* SrPbCu2As2 in P-3m1: PET-OMat-S (machine-learned potential) Voigt–Reuss–Hill shear modulus 33.44 GPa, Young's modulus E in the Hill approximation 84.75 GPa, C$_{11}$ 123.4 GPa, C$_{12}$ 41.52 GPa, C$_{13}$ 38.09 GPa, C$_{33}$ 78.06 GPa
* GaAuZr in P6$_3$mc: PET-OMat-S (machine-learned potential) Voigt–Reuss–Hill shear modulus 57.38 GPa, Young's modulus E in the Hill approximation 148.1 GPa, C$_{11}$ 211.9 GPa, C$_{12}$ 105.6 GPa, C$_{13}$ 72.44 GPa, C$_{33}$ 156.6 GPa
* CuNiRuTa in Pmmm: MACE-MPA-0 (machine-learned potential) Voigt–Reuss–Hill shear modulus 96.00 GPa, Young's modulus E in the Hill approximation 254.0 GPa, Poisson's ratio (Hill) 0.323, longitudinal sound velocity v$_l$ (polycrystalline) 5.435 km s⁻¹, isotropic aggregate V$_S$ 2.778 km s⁻¹, Debye temperature from elastic wave velocities 389.2 K
* ZnOsCs$_2$C$_6$N$_6$ in Fm$\bar{3}$m: MACE-MPA-0 (machine-learned potential) Voigt–Reuss–Hill shear modulus 8.60 GPa, Young's modulus E in the Hill approximation 24.64 GPa, C$_{11}$ 74.81 GPa, C$_{12}$ 52.74 GPa, C$_{44}$ 7.28 GPa, Poisson's ratio (Hill) 0.432
* lead hafnate in P2$_1$/m: DFT-r2SCAN Voigt–Reuss–Hill shear modulus 52.50 GPa, Young's modulus E in the Hill approximation 131.2 GPa, Poisson's ratio (Hill) 0.250, longitudinal sound velocity v$_l$ (polycrystalline) 4.032 km s⁻¹, isotropic aggregate V$_S$ 2.329 km s⁻¹
* NbTlNa$_2$O$_4$ in I$\bar{4}$2m: MACE-MPA-0 (machine-learned potential) (remark: doubtful: it relaxed to a cell whose proportions differ from the given one's by over 8%) Voigt–Reuss–Hill shear modulus 6.08 GPa, Young's modulus E in the Hill approximation 16.94 GPa, C$_{11}$ 71.25 GPa, C$_{12}$ 30.90 GPa, C$_{13}$ 32.84 GPa, C$_{33}$ 23.42 GPa
* ScY$_3$S$_6$ in Cm: PET-OMAD-S+D3(BJ) (machine-learned potential) Voigt–Reuss–Hill shear modulus 23.92 GPa, Young's modulus E in the Hill approximation 61.34 GPa, ω$_{max}$(Γ) of the simulation cell 335.0 cm^-1, excess enthalpy over a mechanical mixture of P$\bar{3}$m1 Sc$_2$S$_3$ and P$\bar{3}$m1 Y$_2$S$_3$ 11.51 meV atom⁻¹, Poisson's ratio (Hill) 0.282
* RuWV$_4$ in P4/mmm: MACE-MPA-0 (machine-learned potential) Voigt–Reuss–Hill shear modulus 97.43 GPa, Young's modulus E in the Hill approximation 260.5 GPa, C$_{11}$ 417.9 GPa, C$_{12}$ 181.8 GPa, C$_{13}$ 191.0 GPa, C$_{33}$ 434.0 GPa
* CdYCsI$_6$ in P312: PET-OMAD-S+D3(BJ) (machine-learned potential) (remark: doubtful: it relaxed to a cell whose proportions differ from the given one's by over 8%) Voigt–Reuss–Hill shear modulus 3.26 GPa, Young's modulus E in the Hill approximation 9.12 GPa, C$_{11}$ 28.74 GPa, C$_{12}$ 17.28 GPa, C$_{13}$ 10.52 GPa, C$_{33}$ 14.14 GPa
* Al$_4$RhTi in Cmmm: SevenNet-l3i5 (machine-learned potential) Voigt–Reuss–Hill shear modulus 42.46 GPa, Young's modulus E in the Hill approximation 110.9 GPa, Poisson's ratio (Hill) 0.306, longitudinal sound velocity v$_l$ (polycrystalline) 6.221 km s⁻¹, isotropic aggregate V$_S$ 3.289 km s⁻¹, Debye temperature from elastic wave velocities 415.8 K
* CsRbAs2F8 in C2: DFT-PBEsol Voigt–Reuss–Hill shear modulus 4.24 GPa, Young's modulus E in the Hill approximation 11.60 GPa, ω$_{max}$(Γ) of the simulation cell 625.4 cm^-1, excess enthalpy over a mechanical mixture of C2 CsAsF$_4$ and C2 RbAsF$_4$ 0.114 meV atom⁻¹, Poisson's ratio (Hill) 0.368, longitudinal sound velocity v$_l$ (polycrystalline) 2.377 km s⁻¹
* Na2SrSnCl6 in R3: PET-OMAD-S (machine-learned potential) Voigt–Reuss–Hill shear modulus 7.55 GPa, Young's modulus E in the Hill approximation 20.34 GPa, C$_{11}$ 33.61 GPa, C$_{12}$ 19.43 GPa, C$_{13}$ 17.73 GPa, C$_{33}$ 25.38 GPa
* RhCaP in P6$_3$/mmc: PET-OMat-S (machine-learned potential) Voigt–Reuss–Hill shear modulus 43.72 GPa, Young's modulus E in the Hill approximation 113.7 GPa, C$_{11}$ 202.7 GPa, C$_{12}$ 117.4 GPa, C$_{13}$ 24.12 GPa, C$_{33}$ 153.4 GPa
* Pt$_3$Ti$_3$Ge$_2$C in I$\bar{4}$m2: PET-OMAD-S (machine-learned potential) Voigt–Reuss–Hill shear modulus 28.30 GPa, Young's modulus E in the Hill approximation 80.42 GPa, C$_{11}$ 232.1 GPa, C$_{12}$ 110.0 GPa, C$_{13}$ 163.3 GPa, C$_{33}$ 191.5 GPa
* LiNa$_3$Cs$_2$F$_6$ in C2: DFT-PBEsol Voigt–Reuss–Hill shear modulus 15.49 GPa, Young's modulus E in the Hill approximation 40.59 GPa, ω$_{max}$(Γ) of the simulation cell 385.8 cm^-1, excess enthalpy over a mechanical mixture of Immm CsNa$_2$F$_3$ and Immm CsLi$_2$F$_3$ 8.98 meV atom⁻¹, Poisson's ratio (Hill) 0.310, longitudinal sound velocity v$_l$ (polycrystalline) 3.818 km s⁻¹
* YCo3NiSn in P2/m: PET-OMat-S (machine-learned potential) Voigt–Reuss–Hill shear modulus 56.58 GPa, Young's modulus E in the Hill approximation 145.4 GPa, ω$_{max}$(Γ) of the simulation cell 295.4 cm^-1, excess enthalpy over a mechanical mixture of Cmmm YNi$_4$Sn and Cmmm YCo$_4$Sn 22.71 meV atom⁻¹, Poisson's ratio (Hill) 0.285, longitudinal sound velocity v$_l$ (polycrystalline) 4.858 km s⁻¹
* Zn$_2$Au$_2$SrMg in P$\bar{3}$m1: PET-OMat-S (machine-learned potential) Voigt–Reuss–Hill shear modulus 23.11 GPa, Young's modulus E in the Hill approximation 60.86 GPa, C$_{11}$ 110.9 GPa, C$_{12}$ 58.43 GPa, C$_{13}$ 32.91 GPa, C$_{33}$ 61.83 GPa
* AlIn$_5$Sb$_3$As$_3$ in P3m1: DFT-PBEsol Voigt–Reuss–Hill shear modulus 23.28 GPa, Young's modulus E in the Hill approximation 60.38 GPa, C$_{11}$ 83.65 GPa, C$_{12}$ 34.19 GPa, C$_{13}$ 28.81 GPa, C$_{33}$ 94.60 GPa
* K$_2$SCl$_4$Br$_2$ in I4/m: PET-OMAD-S (machine-learned potential) Voigt–Reuss–Hill shear modulus 5.24 GPa, Young's modulus E in the Hill approximation 13.89 GPa, C$_{11}$ 25.41 GPa, C$_{12}$ 4.16 GPa, C$_{13}$ 9.15 GPa, C$_{33}$ 23.68 GPa
* SnBaTeO$_6$ in P$\bar{6}$c2: SevenNet-l3i5 (machine-learned potential) Voigt–Reuss–Hill shear modulus 34.34 GPa, Young's modulus E in the Hill approximation 90.18 GPa, C$_{11}$ 173.6 GPa, C$_{12}$ 91.69 GPa, C$_{13}$ 39.10 GPa, C$_{33}$ 94.27 GPa
* In$_6$PAs$_3$Sb$_2$ in P$\bar{4}$m2: DFT-PBEsol Voigt–Reuss–Hill shear modulus 24.22 GPa, Young's modulus E in the Hill approximation 62.91 GPa, C$_{11}$ 89.25 GPa, C$_{12}$ 26.16 GPa, C$_{13}$ 41.11 GPa, C$_{33}$ 73.42 GPa
* Sc6InAlN8 in R3m: PET-OMat-S+D3(BJ) (machine-learned potential) Voigt–Reuss–Hill shear modulus 137.2 GPa, Young's modulus E in the Hill approximation 335.2 GPa, C$_{11}$ 398.7 GPa, C$_{12}$ 111.5 GPa, C$_{13}$ 92.54 GPa, C$_{33}$ 414.4 GPa
* Pt$_2$Rb$_3$CsH$_4$ in Amm2: PET-MAD-S 1.6 (machine-learned potential) Voigt–Reuss–Hill shear modulus 9.93 GPa, Young's modulus E in the Hill approximation 25.20 GPa, ω$_{max}$(Γ) of the simulation cell 1985 cm^-1, Poisson's ratio (Hill) 0.270, longitudinal sound velocity v$_l$ (polycrystalline) 2.389 km s⁻¹, isotropic aggregate V$_S$ 1.341 km s⁻¹
* V$_3$WC$_4$ in Pmm2: MACE-MPA-0 (machine-learned potential) Voigt–Reuss–Hill shear modulus 152.5 GPa, Young's modulus E in the Hill approximation 399.9 GPa, Poisson's ratio (Hill) 0.311, longitudinal sound velocity v$_l$ (polycrystalline) 8.192 km s⁻¹, isotropic aggregate V$_S$ 4.293 km s⁻¹, Debye temperature from elastic wave velocities 671.5 K
* Li2HgCl3I in P1: PET-OMat-S (machine-learned potential) Voigt–Reuss–Hill shear modulus 6.24 GPa, Young's modulus E in the Hill approximation 16.28 GPa, Poisson's ratio (Hill) 0.306, longitudinal sound velocity v$_l$ (polycrystalline) 2.480 km s⁻¹, isotropic aggregate V$_S$ 1.312 km s⁻¹, Debye temperature from elastic wave velocities 141.6 K
* PdRuSi$_2$ in Fm$\bar{3}$m: MACE-MPA-0 (machine-learned potential) Voigt–Reuss–Hill shear modulus 18.59 GPa, Young's modulus E in the Hill approximation 54.24 GPa, C$_{11}$ 231.8 GPa, C$_{12}$ 216.5 GPa, C$_{44}$ 33.09 GPa, Poisson's ratio (Hill) 0.459
* Ga2Al2P3Sb in P3m1: DFT-PBEsol Voigt–Reuss–Hill shear modulus 38.04 GPa, Young's modulus E in the Hill approximation 97.45 GPa, C$_{11}$ 127.1 GPa, C$_{12}$ 53.58 GPa, C$_{13}$ 37.81 GPa, C$_{33}$ 155.3 GPa
* Ir7In in Fm-3m: DFT-PBEsol Voigt–Reuss–Hill shear modulus 180.6 GPa, Young's modulus E in the Hill approximation 459.2 GPa, C$_{11}$ 516.6 GPa, C$_{12}$ 243.7 GPa, C$_{44}$ 217.9 GPa, Poisson's ratio (Hill) 0.271
* CdScKF$_6$ in P312: DFT-PBEsol Voigt–Reuss–Hill shear modulus 12.21 GPa, Young's modulus E in the Hill approximation 32.06 GPa, C$_{11}$ 67.19 GPa, C$_{12}$ 39.49 GPa, C$_{13}$ 17.86 GPa
* InScN$_2$ in P4mm: PET-OMat-S (machine-learned potential) Voigt–Reuss–Hill shear modulus 109.1 GPa, Young's modulus E in the Hill approximation 271.5 GPa, C$_{11}$ 350.1 GPa, C$_{12}$ 64.36 GPa, C$_{13}$ 124.4 GPa, C$_{33}$ 268.2 GPa
* AuGeAs$_2$ in C2/m: MACE-MPA-0 (machine-learned potential) Voigt–Reuss–Hill shear modulus 24.95 GPa, Young's modulus E in the Hill approximation 65.15 GPa, Poisson's ratio (Hill) 0.305, longitudinal sound velocity v$_l$ (polycrystalline) 3.280 km s⁻¹, isotropic aggregate V$_S$ 1.736 km s⁻¹, Debye temperature from elastic wave velocities 209.3 K
* AgZnAsO4 in I-4: MACE-MPA-0 (machine-learned potential) Voigt–Reuss–Hill shear modulus 20.14 GPa, Young's modulus E in the Hill approximation 53.35 GPa, C$_{11}$ 77.54 GPa, C$_{12}$ 46.55 GPa, C$_{13}$ 38.67 GPa, C$_{33}$ 60.04 GPa